According to GGA-PBEsol, hydrogen grain-boundary diffusion along the CSL Σ5 (310)[001] symmetric tilt boundary in face-centred cubic rhodium (remark: the same calculation in r2SCAN missed its lab check) has an E(substitutional H) − E(most stable H state there) of 1.33 eV and an energy penalty for interstitial occupancy by H relative to its most stable state there of 0.00 eV.